Computed values

PBEsol run on In4Co (space group Im-3m, cubic) finished: formation enthalpy = 0.0 eV per atom
WC run on Co3Mn2Si (space group P63/mmc, hexagonal) (remark: doubtful: it includes the strain energy of another functional's geometry) finished: formation enthalpy = -0.1 eV per atom
MACE-MPA-0 (machine-learned potential) run on LaCe5IrSe2 (space group Amm2) finished: formation enthalpy = -0.9 eV per atom
SCAN run on AgCu2PTe4 (space group I-42m) (remark: doubtful: it includes the strain energy of another functional's geometry) finished: formation enthalpy = 0.0 eV per atom
LDA run on AlZn2Hf5 (space group I4/mmm, tetragonal) (remark: doubtful: it includes the strain energy of another functional's geometry) finished: formation enthalpy = -0.2 eV per atom
PBEsol run on Ga4Co2Sc (space group R-3m, rhombohedral) finished: formation enthalpy = -0.4 eV per atom
MACE-MPA-0 (machine-learned potential) run on SrB2PtO6 (space group R-3) finished: formation enthalpy = -2.2 eV per atom
PBEsol run on BiSbSe3 (space group Cm) finished: formation enthalpy = -0.3 eV per atom
PBEsol run on carbon ditelluride (space group P42/mnm, tetragonal) (remark: doubtful: it includes the strain energy of another functional's geometry) finished: formation enthalpy = 1.3 eV per atom
r2SCAN-L run on ZnPb5STe5 (space group P3m1, trigonal) finished: formation enthalpy = -0.4 eV per atom
AM05 run on In9PdNi5 (space group P31m, trigonal) (remark: doubtful: it includes the strain energy of another functional's geometry) finished: formation enthalpy = -0.2 eV per atom
r2SCAN run on TiW2NiSi4 (space group Pm) finished: formation enthalpy = -0.2 eV per atom
mBEEF run on NbW2Se4Te2 (space group P3m1) (remark: doubtful: it includes the strain energy of another functional's geometry) finished: formation enthalpy = -0.4 eV per atom
OFR2 run on PtFe7 (space group Pmmm, orthorhombic) (remark: doubtful: it includes the strain energy of another functional's geometry) finished: formation enthalpy = 0.0 eV per atom
PET-OMat-S (machine-learned potential) run on AlNiRu2 (space group Fm-3m, cubic) finished: formation enthalpy = -0.2 eV per atom
r2SCAN run on In2CuKSe4 (space group I-42m, tetragonal) finished: formation enthalpy = -0.7 eV per atom